{"formula": "TeO2", "sg": "C2/c", "case": "vanadium on the Te site, 1-in-8 replacement", "xc": "r2SCAN+rVV10", "mean distance from the doped site to its 4 nearest neighbours [Å]": 1.845, "change in volume per atom [%]": -1.787}